rVV10 run on ZrSnPtS6 (space group P3m1), +0.75% shear strain between [11-20] and [1-100] finished: strain-induced change in total energy = 0.203 meV per atom, shear stress τ = 0.396 GPa
PBEsol run on tetragonal Ti6Ga2C (space group P4/mmm, tetragonal), +2% [001] uniaxial strain finished: lowest zone-center optical phonon frequency (negative if imaginary) = 135.1 1/cm
WC run on trigonal SrLaAg2Ga2 (space group P-3m1, trigonal), +2.4% [11-20] uniaxial strain finished: calculated Eg = 0.00 eV
PBEsol run on rhombohedral BaMgCu2 (space group R-3m, rhombohedral) finished: lowest zone-center optical phonon frequency (negative if imaginary) = 63.06 1/cm, phonon-limited basal-plane resistivity at 300 K = 17.73 μΩ·cm, phonon-limited resistivity along the c axis at 300 K = 41.42 μΩ·cm, electron-phonon interaction constant lambda = 0.444, electronic MFP λe (T = 300 K) = 6.940 nm